Computed values

triclinic Mn₂SrSi₂O₈ in P1, No. 1 by DFT-r2SCAN → magnetization M 0.61 μB/atom